Simulation summary

Task: estimate the HSE06 hybrid DFT result for an Irᵢ center in β-Si₃N₄ (charge +1, spin 1, about S6 symmetry, nucleus: Si with 4 N at 1.71 to 1.76 Å, 2.81 Å from the atom with the most spin, mean of 6 alike) (remark: the isotropic part lacks core polarization).
Answer: ²⁹Si A-tensor principal component of least magnitude -0.37 MHz, intermediate-magnitude principal value of the ²⁹Si hyperfine tensor 1.14 MHz and largest-magnitude principal value of the ²⁹Si hyperfine tensor 1.18 MHz

Task: estimate the HSE06 ΔSCF on r2SCAN+rVV10 geometries result for an N atom (bonded to 3 H, and to Hf of the surface; donating an H bond to O) of intact adsorbed NH3 on fluorine-terminated m-HfO₂(001) with a bridging F density of 7.6 nm⁻² (adsorbed at an areal density of 0.95/nm²) (remark: its lab check passed, but had no case like this; one of several forms of this termination; the surface is metastable, as it has a lower form).
Answer: N 1s binding energy (referenced to the vacuum level of the adsorbate-free surface, calibrated to one measured line) 406.35 eV

Q: What does harmonic transition-state theory on r2SCAN+rVV10//rev-vdW-DF2 give for HCOOH* → CHOH* + O* on Ru(0001) with 1.3 hfac ligands per nm² preadsorbed (1.59 nm² cell, hfac: hexafluoroacetylacetonate) (remark: the same calculation in rev-vdW-DF2 missed its lab check on clean surfaces' barriers; any barrier to entering the layer is left out)?
A: The log10 of the reactive sticking coefficient at 300 °C, neglecting site blocking by the layer is -2.5.

Task: estimate the harmonic transition-state theory on r2SCAN+rVV10//rev-vdW-DF2 result for the surface reaction CHCHC(C)CHCH* → CHCHCCHCH* + C* on HfSi(210) terminated by silicon (axes b < c < a) (remark: the same calculation in rev-vdW-DF2 missed its lab check on barriers; the surface itself rearranges).
Answer: log10 of the rate constant of the forward reaction in s⁻¹ at 200 °C 3.5, log10 of the rate constant of the forward reaction in s⁻¹ at 300 °C 5.2, log10 of the rate constant of the forward reaction in s⁻¹ at 400 °C 6.4 and base-10 logarithm of the per-site reverse rate constant in s⁻¹ at 300 °C and unit coverages 6.6

Task: estimate the GGA-PBEsol result for the band of the symmetric Mo-O stretch of O bonded to Mo and Si (mixed with the Si-O stretch of O bonded to Mo and Si; one mode per cell) at the reacting site after the step O-H* + O-MoO2Cl* → (O)2MoO2* + HCl (earlier: MoO2Cl2 binds at O-H and loses Cl as HCl) on OH/H-terminated Si(100)-(2×1) (one of each per dimer, all OH on the same side of the dimer row) (cell area 1.2 nm²) (remark: not checked against measurements; the product may have lower forms; rough, from few k-points).
Answer: total in-plane IR intensity per cell (both components added) 32 km/mol

Q: What does r2SCAN meta-GGA give for an O atom (neighbours Zn at 1.89 Å (which has 4 O), Zn at 1.94 Å (4 O), Zn at 1.96 Å (3 O), Zn at 2.04 Å (5 O); 2.79 Å from the defect) at interstitial H (charge -1; as H on metal; nearest metals Zn at 1.7 Å, Zn at 1.7 Å, Zn at 2.9 Å, Zn at 3.1 Å and Zn at 3.2 Å) in non-crystalline In-Zn oxide of metal composition In:Zn = 1:5 (remark: such values missed their lab check; a learned potential made the glass; usually not the lowest form at this charge)?
A: The ¹⁷O quadrupolar coupling constant C_Q is 2.49 MHz and the EFG asymmetry parameter η is 0.71.

Q: What does r2SCAN meta-GGA give for V_O + N near the interface of a-La₂O₃ on a-SiO₂ (1.8 Å into the a-La₂O₃ from interface 1) (remark: one site in one model; a lower electronic state wasn't relaxed; not checked against measurements)?
A: The E_bind of N (isolated-atom reference, positive = stable against loss of the atom), same charge 0 with and without the atom is 5.99 eV and the detachment energy of nitrogen as a free atom when the Fermi level lies at the conduction band edge of amorphous La₂O₃ is 8.39 eV.

Task: estimate the rev-vdW-DF2 result for an ordered monolayer of the thiol C12H10S (R-SH → RS* + H*, R = biphenyl-4-yl, H* on a surface anion) on bare wurtzite ZnO(10-10) (molecules packed at 2.39 per nm², 2 to a cell) (remark: this kind of calculation missed its lab check; such changes were mostly too negative).
Answer: ΔΦ (vacuum level shift, no band bending) -0.69 eV

Q: What does harmonic transition-state theory on r2SCAN+rVV10//rev-vdW-DF2 give for the reaction CH3CH(CH3)OH* → CH3C(CH3)OH* + H* on Ir(111) precovered with 2.9 PF3 per nm² (1.03 nm² cell) (remark: the same calculation in rev-vdW-DF2 missed its lab check on clean surfaces' barriers; may be too fast, as any rise to the separated fragments isn't counted)?
A: The log10 of the rate constant of the forward reaction in s⁻¹ at 200 °C is 6.4, the log10 of the rate constant of the forward reaction in s⁻¹ at 300 °C is 7.7 and the log10 of the rate constant of the forward reaction in s⁻¹ at 400 °C is 8.6.

Q: What does PBEsol on HSE06 geometries give for Si on C's site next to Ti on Si's site in 4H-SiC [P63mc] (4H polytype, charge -1, spin 1/2, on the quasi-cubic site of C and the quasi-cubic site of Si, about Cs symmetry, nucleus: C with 4 Si at 1.87 to 1.89 Å, 3.99 Å from the atom with the most spin, mean of 2 alike)?
A: The isotropic ¹³C hyperfine coupling constant is 36.0 MHz, the anisotropic ¹³C HFC A_aniso (A∥ = A_iso + 2A_aniso) is 0.99 MHz and the Voronoi atomic spin population ρ is 0.015 electrons.

Task: estimate the rev-vdW-DF2 result for an ordered monolayer of the phosphonic acid C7H9O3P (R-PO(OH)2 → RPO3H* + H*, R = benzyl, H* on a surface anion) on bare (101)-oriented anatase TiO₂ substrate (molecules packed at 3.45 per nm², 2 to a cell) (remark: not checked against measurements).
Answer: energy of reaction per attached molecule starting from the unfunctionalised substrate and the gas (negative if downhill) -2.47 eV and areal reaction energy ΔE/A (uncoated surface and gas as reference, ΔE < 0 favorable) -8.5 eV/nm²

Q: What does ωB97M-V//ωB97X-D3(BJ) give for the association complex formed by ZrCl₄ and In(CH₃)₃ in the gas phase before they exchange ligands to yield Zr(CH₃)Cl₃ and In(CH₃)₂Cl (singlet spin state) (remark: not checked against measurements)?
A: The enthalpy at 298 K with respect to the infinitely separated reactants is -33.4 kJ mol⁻¹.